First-principles data

Compound & Symmetry & Case & Functional & Remark & Result \\
\hline
MnGa$_2$Al$_6$ & P$\bar{6}$2m, no. 189 & ε_[0001] = +1%, uniaxial & DFT (PBEsol) & - & N(E) within ~0.2 eV of E$_F$ 0.349 states/eV per atom; energy relative to the unstrained structure 0.542 meV atom⁻¹; σ (uniaxial, tension positive) 1.078 GPa \\
Mg$_4$IrNiIn$_2$ & P$\bar{6}$m2, no. 187 & at the lattice parameters of Mg$_4$IrPtIn$_2$ & DFT-LDA & - & N(E) within ~0.2 eV of E$_F$ 0.540 states/eV per atom \\
MnPd$_2$Zn & Fm$\bar{3}$m, no. 225 & - & r2SCAN meta-GGA & - & N(E) within ~0.2 eV of E$_F$ 0.494 states/eV per atom; mean magnitude of the group velocity on the Fermi surface 6.069 10⁵ m/s; spin polarization P close to the Fermi level -32.53 %; largest on-site spin moment 4.041 μB \\
Mg$_5$Zr$_3$ & I4/mmm, no. 139 & (001) in-plane biaxial strain of -1.5% & HSE06 hybrid DFT & - & N(E) within ~0.2 eV of E$_F$ 0.771 states/eV per atom; energy relative to the unstrained structure 3.270 meV atom⁻¹; average in-plane stress (tensile positive) -1.631 GPa \\
NpCo2Si2 & I4/mmm & - & DFT (PBEsol) & not the ground state & N(E) within ~0.2 eV of E$_F$ 1.715 states/eV per atom; spin polarization P close to the Fermi level 67.96 %; shear modulus (VRH average) 93.74 GPa; Young's modulus (Voigt–Reuss–Hill average) 236.9 GPa; elastic tensor component C$_{11}$ 246.2 GPa; elastic tensor component C$_{12}$ 130.9 GPa \\
Ca2Ni4AgSn3 & P-4m2 & - & r2SCAN+rVV10 & - & N(E) within ~0.2 eV of E$_F$ 0.605 states/eV per atom \\
RuCuAl4 & P4/mmm & - & DFT-LDA & - & N(E) within ~0.2 eV of E$_F$ 0.453 states/eV per atom \\
Hf$_5$Cr & Cmmm, no. 65 & - & r2SCAN meta-GGA & - & N(E) within ~0.2 eV of E$_F$ 1.092 states/eV per atom \\
YPt$_2$Sb & P6$_3$/mmc, no. 194 & - & r2SCAN meta-GGA & - & N(E) within ~0.2 eV of E$_F$ 0.653 states/eV per atom \\
V$_6$GaFe & Pm$\bar{3}$, no. 200 & - & DFT (PBEsol) & - & N(E) within ~0.2 eV of E$_F$ 0.881 states/eV per atom \\
Ti3MoCo2Si3 & Amm2 & +2% biaxial strain in the (001) plane, other dimensions held & r2SCAN meta-GGA & - & N(E) within ~0.2 eV of E$_F$ 0.581 states/eV per atom; energy relative to the unstrained structure 14.32 meV atom⁻¹; average in-plane stress (tensile positive) 8.068 GPa \\
Si5C2Sn3 & Cm & at 5 GPa & r2SCAN meta-GGA & - & N(E) within ~0.2 eV of E$_F$ 0.170 states/eV per atom \\
Co3CuAl2 & P3m1 & at 4.5 GPa & r2SCAN meta-GGA & - & N(E) within ~0.2 eV of E$_F$ 0.487 states/eV per atom; spin polarization P close to the Fermi level -30.51 %; largest on-site spin moment 1.713 μB \\
Sc$_4$IrNi$_2$Zn & R$\bar{3}$m, no. 166 & ε_[1$\bar{1}$00] = -1.5%, uniaxial & vdW-DF-C09 & - & N(E) within ~0.2 eV of E$_F$ 0.622 states/eV per atom \\
AgIn$_5$ & Cmmm, no. 65 & - & r2SCAN meta-GGA & - & N(E) within ~0.2 eV of E$_F$ 0.406 states/eV per atom \\
NbCu$_2$ & Immm, no. 71 & - & WC & doubtful & N(E) within ~0.2 eV of E$_F$ 0.543 states/eV per atom; mean magnitude of the group velocity on the Fermi surface 3.880 10⁵ m/s \\
YPtAlGe & Cmcm, no. 63 & at the lattice parameters of LaPtAlGe & vdW-DF3-opt2 & - & N(E) within ~0.2 eV of E$_F$ 0.605 states/eV per atom \\
SrRuFeP2 & I-4m2 & - & HSE06 hybrid DFT & - & N(E) within ~0.2 eV of E$_F$ 0.268 states/eV per atom \\
Ca$_3$ZnO & Pm$\bar{3}$m, no. 221 & (110) in-plane biaxial strain of +2% & r2SCAN meta-GGA & - & N(E) within ~0.2 eV of E$_F$ 0.550 states/eV per atom; energy relative to the unstrained structure 5.847 meV atom⁻¹; average in-plane stress (tensile positive) 2.094 GPa \\
TiMnAu$_6$ & C2/m, no. 12 & - & r2SCAN meta-GGA & - & N(E) within ~0.2 eV of E$_F$ 0.449 states/eV per atom; spin polarization P close to the Fermi level 0.11 %; shear modulus (VRH average) 38.14 GPa; Young's modulus (Voigt–Reuss–Hill average) 105.5 GPa; largest on-site spin moment 4.439 μB; Poisson's ratio from the Hill-averaged bulk and shear moduli 0.384 \\
Al3Ag2Cu2 & I4mm & - & r2SCAN meta-GGA & - & N(E) within ~0.2 eV of E$_F$ 0.281 states/eV per atom \\
HfSnZnN & Cmcm, no. 63 & - & rVV10 & - & N(E) within ~0.2 eV of E$_F$ 0.287 states/eV per atom \\
Pt$_4$Ag$_3$Sn & I4/mmm, no. 139 & (110) in-plane biaxial strain of +2.4%, no out-of-plane cell relaxation & SG4 & doubtful: the k-mesh, or the interpolation on it, may be too coarse & N(E) within ~0.2 eV of E$_F$ 0.369 states/eV per atom \\
MoPd & R$\bar{3}$m, no. 166 & - & optB88-vdW & - & N(E) within ~0.2 eV of E$_F$ 1.082 states/eV per atom; mean magnitude of the group velocity on the Fermi surface 5.249 10⁵ m/s \\
Ti$_6$CoZn & I4/mmm, no. 139 & - & r2SCAN meta-GGA & - & N(E) within ~0.2 eV of E$_F$ 0.889 states/eV per atom; spin polarization P close to the Fermi level 5.67 %; largest on-site spin moment 1.425 μB \\
Mn$_4$Co$_5$ & I4/mmm, no. 139 & ε_[100] = +1.2%, uniaxial & HSE06 hybrid DFT & - & N(E) within ~0.2 eV of E$_F$ 0.220 states/eV per atom; spin polarization P close to the Fermi level -7.36 %; largest on-site spin moment 3.788 μB \\
Pt3Al & Pm-3m & -1% biaxial strain in the (111) plane & AM05 & - & N(E) within ~0.2 eV of E$_F$ 0.671 states/eV per atom; mean magnitude of the group velocity on the Fermi surface 3.874 10⁵ m/s \\
TiMn$_2$Ga & P4/mmm, no. 123 & - & TM & doubtful & N(E) within ~0.2 eV of E$_F$ 0.453 states/eV per atom; mean magnitude of the group velocity on the Fermi surface 2.685 10⁵ m/s; spin polarization P close to the Fermi level -49.07 %; largest on-site spin moment 1.858 μB \\
Sr$_2$Pt$_4$Si$_3$ & I$\bar{4}$m2, no. 119 & (100) in-plane biaxial strain of -3% & HSE06 hybrid DFT & - & N(E) within ~0.2 eV of E$_F$ 0.385 states/eV per atom \\
Pt3Ir2Co5 & P3m1 & +1.5% biaxial strain in the (0001) plane & r2SCAN meta-GGA & - & N(E) within ~0.2 eV of E$_F$ 0.949 states/eV per atom; spin polarization P close to the Fermi level -36.16 %; largest on-site spin moment 2.070 μB; average in-plane stress (tensile positive) 6.169 GPa \\
Y$_3$RhAgPdGa$_3$ & P$\bar{6}$, no. 174 & ε_[11$\bar{2}$0] = +1.5%, uniaxial & v2-sregTM & - & N(E) within ~0.2 eV of E$_F$ 0.784 states/eV per atom \\
Mg$_4$La$_2$PtZn & Amm2, no. 38 & - & WC & - & N(E) within ~0.2 eV of E$_F$ 0.643 states/eV per atom \\